Computed values

Sr4SnO6 (space group R-3c) by r2SCAN+rVV10 => D$_{calc}$ 5.58 g cm⁻³, decomposition energy (negative if stable) 23 meV/atom, energy of cohesion 5.39 eV atom⁻¹
Ba$_2$N (space group No. 164) by r2SCAN+rVV10 => D$_{calc}$ 4.62 g cm⁻³, energy of cohesion 3.72 eV atom⁻¹, density of states at the Fermi level 0.596 per eV per atom
ZnAl2O4 spinel (space group Fd-3m) by r2SCAN => D$_{calc}$ 4.62 g cm⁻³, decomposition energy (negative if stable) -66 meV/atom, energy of cohesion 5.75 eV atom⁻¹ [expt.: density = 4.607 g/cm³ (spinel, calculated from cell)]
Ti$_3$PbC$_2$ (space group No. 194) by r2SCAN => D$_{calc}$ 7.58 g cm⁻³, decomposition energy (negative if stable) -17 meV/atom, energy of cohesion 6.16 eV atom⁻¹, density of states at the Fermi level 0.34 per eV per atom
MgBePtO$_4$ (space group No. 62) by r2SCAN => D$_{calc}$ 6.99 g cm⁻³, decomposition energy (negative if stable) 5 meV/atom, energy of cohesion 5.21 eV atom⁻¹
Li2Ti2As2O (space group I4/mmm) by r2SCAN => D$_{calc}$ 4.10 g cm⁻³, decomposition energy (negative if stable) 50 meV/atom, energy of cohesion 4.48 eV atom⁻¹
V$_5$Si$_{14}$ (space group No. 5) by r2SCAN => D$_{calc}$ 4.08 g cm⁻³, energy of cohesion 4.86 eV atom⁻¹, density of states at the Fermi level 0.406 per eV per atom
CsZr$_3$CoP$_2$Se$_2$ (space group No. 156), ISPIN = 1 by r2SCAN => D$_{calc}$ 5.97 g cm⁻³, energy of cohesion 5.24 eV atom⁻¹, density of states at the Fermi level 0.157 per eV per atom
Tl(IO$_3$)(SeO$_4$) (space group No. 2) by r2SCAN+rVV10 => D$_{calc}$ 5.91 g cm⁻³, decomposition energy (negative if stable) 17 meV/atom, energy of cohesion 3.23 eV atom⁻¹
Ga2GeO5 (space group P6/m) by r2SCAN => D$_{calc}$ 4.38 g cm⁻³, decomposition energy (negative if stable) 78 meV/atom, energy of cohesion 4.88 eV atom⁻¹ [expt.: Ga2GeO5 (Pnnm): density = 4.98 g/cm³]
Tc36C17O (space group P-6m2), no spin by r2SCAN => D$_{calc}$ 10.21 g cm⁻³, energy of cohesion 6.74 eV atom⁻¹, density of states at the Fermi level 0.30 per eV per atom
HoCoC$_2$ (space group No. 38) by r2SCAN => D$_{calc}$ 8.80 g cm⁻³, decomposition energy (negative if stable) -65 meV/atom, density of states at the Fermi level 0.35 per eV per atom
MnCo$_{10}$B$_3$ (space group No. 225) by r2SCAN => D$_{calc}$ 8.06 g cm⁻³, decomposition energy (negative if stable) 78 meV/atom, energy of cohesion 5.02 eV atom⁻¹, density of states at the Fermi level 0.88 per eV per atom
Y5Ag2Bi (space group I4/mcm) by r2SCAN => D$_{calc}$ 6.57 g cm⁻³, decomposition energy (negative if stable) 10 meV/atom, energy of cohesion 4.02 eV atom⁻¹, density of states at the Fermi level 0.90 per eV per atom
Bi$_2$GeS$_4$ (space group No. 166) by r2SCAN+rVV10 => D$_{calc}$ 6.05 g cm⁻³, decomposition energy (negative if stable) 68 meV/atom, energy of cohesion 3.41 eV atom⁻¹
Pd$_8$CuAg$_5$Hg$_2$ (space group No. 139) by r2SCAN => D$_{calc}$ 11.98 g cm⁻³, decomposition energy (negative if stable) 13 meV/atom, energy of cohesion 3.37 eV atom⁻¹, density of states at the Fermi level 0.21 per eV per atom